First-principles data

According to r2SCAN+rVV10, amorphous Hf₀.₅₇La₀.₃₂Al₀.₁₁O₁.₇₈ (remark: a learned potential made the glass) has a volumetric mass density of 7.775 g/cc, a Young's modulus of 121 GPa, a mean cationic coordination number ⟨CN⟩ of 6.41, an average bond length of 2.226 Å and an energy of formation of -3.71 eV/atom.
At the r2SCAN+rVV10 level, amorphous Si₀.₆₉Al₀.₁₆Ca₀.₁₅O₁.₇₇ (remark: a learned potential made the glass) shows a volumetric mass density of 2.461 g/cc, a Young's modulus of 67.1 GPa, a mean cationic coordination number ⟨CN⟩ of 4.32, an average bond length of 1.813 Å and an energy of formation of -3.07 eV/atom.
According to a learned potential, amorphous Al50Si40La10 oxide has a volumetric mass density of 2.990 g/cc, an atomic density of 73.87 atoms/nm³ and a mean cationic coordination number of 4.462.
At the r2SCAN+rVV10 level, amorphous Te₀.₃₆As₀.₂₇Ge₀.₂₂Se₀.₁₅ (remark: a learned potential made the glass) shows a volumetric mass density of 5.031 g/cc, a Young's modulus of 22.2 GPa, a CN_avg of 2.72, an average bond length of 2.553 Å and an energy of formation of 0.0227 eV/atom.
At the r2SCAN+rVV10 level, amorphous Zn78Sn14Ga8 oxide (remark: a learned potential made the glass) shows a volumetric mass density of 5.898 g/cc, a Young's modulus of 108 GPa, a mean cationic coordination number ⟨CN⟩ of 4.52, an average bond length of 1.997 Å and an energy of formation of -1.65 eV/atom.
According to DFT (r2SCAN), amorphous Fe₀.₆₈Zr₀.₂P₀.₁₂ (remark: a learned potential made the glass) has a volumetric mass density of 7.089 g/cc, a CN_avg of 12.2, an average bond length of 2.702 Å and an energy of formation of -0.168 eV/atom.
At the r2SCAN+rVV10 level, amorphous Ge₀.₃₂Se₀.₂₈Te₀.₂₁S₀.₁₉ (remark: a learned potential made the glass) shows a volumetric mass density of 4.236 g/cc, a Young's modulus of 18.3 GPa, a CN_avg of 2.65, an average bond length of 2.420 Å and an energy of formation of -0.147 eV/atom.
At the a learned potential level, amorphous Si₀.₆₅Mg₀.₃₅O₁.₆₅ shows a volumetric mass density of 2.453 g/cc, an atomic density of 73.64 atoms/nm³ and a mean cationic coordination number of 4.219.
According to r2SCAN+rVV10, amorphous Zr61Hf23Al16 oxynitride with 35% N (remark: a learned potential made the glass) has a volumetric mass density of 6.283 g/cc, a Young's modulus of 153 GPa, a mean cationic coordination number ⟨CN⟩ of 5.74, an average bond length of 2.109 Å and an energy of formation of -2.86 eV/atom.
According to r2SCAN+rVV10, amorphous Nb₀.₃₈Zr₀.₃₃Ti₀.₂₉O₂.₁₉ (remark: a learned potential made the glass) has a volumetric mass density of 4.661 g/cc, a Young's modulus of 111 GPa, a mean cationic coordination number ⟨CN⟩ of 6.04, an average bond length of 2.027 Å and an energy of formation of -3.22 eV/atom.
At the DFT (r2SCAN) level, amorphous Co₀.₇₆B₀.₁₃Hf₀.₁₁ (remark: a learned potential made the glass) shows a volumetric mass density of 9.731 g/cc, a CN_avg of 12.1, an average bond length of 2.511 Å and an energy of formation of -0.0316 eV/atom.
According to r2SCAN+rVV10, amorphous ZnSnInOx (Zn:Sn:In = 44:29:27) (remark: a learned potential made the glass) has a volumetric mass density of 6.406 g/cc, a Young's modulus of 115 GPa, a mean cationic coordination number ⟨CN⟩ of 5.16, an average bond length of 2.070 Å and an energy of formation of -1.70 eV/atom.
According to r2SCAN+rVV10, amorphous Ge₀.₀₇W₀.₀₅Te₀.₈₈Ox (remark: a learned potential made the glass) has a volumetric mass density of 5.558 g/cc, a Young's modulus of 42.8 GPa, a mean cationic coordination number ⟨CN⟩ of 4.14, an average bond length of 1.949 Å and an energy of formation of -1.20 eV/atom.
At the a learned potential level, amorphous Te₀.₆Sb₀.₂₅Ga₀.₁₅ shows a volumetric mass density of 5.738 g/cc, an atomic density of 29.42 atoms/nm³ and a ⟨CN⟩ of 3.052.
At the r2SCAN+rVV10 level, amorphous Ti78Zr16Nb6 oxide (remark: a learned potential made the glass) shows a volumetric mass density of 4.274 g/cc, a Young's modulus of 125 GPa, a mean cationic coordination number ⟨CN⟩ of 5.93, an average bond length of 1.985 Å and an energy of formation of -3.32 eV/atom.
At the DFT (r2SCAN) level, amorphous Ni60B40 (remark: a learned potential made the glass) shows a volumetric mass density of 7.593 g/cc, a CN_avg of 11.3, an average bond length of 2.280 Å and an energy of formation of -0.165 eV/atom.